When a free-standing 3.01 nm thick (110) film of CoSi2 (space group Fm-3m, #225) (16 ML thick) is calculated with r2SCAN meta-GGA, the relaxed d_1,2 (top layer = 1) is 1.831 angstrom, the relaxed d_2,3 (top layer = 1) is 1.887 angstrom and the relaxed d_3,4 (top layer = 1) is 1.871 angstrom.
When cleavage of hydrogen from surface-bound COOH, with CO2 and H both staying adsorbed, on TaSi2(10-12) terminated by silicon is calculated with harmonic transition-state theory on rev-vdW-DF2 (remark: this method missed its lab check on barriers), the log10 k_fwd (s⁻¹) at 200 °C is 7.0, the log10 k_fwd (s⁻¹) at 300 °C is 8.1 and the log10 k_fwd (s⁻¹) at 400 °C is 8.8.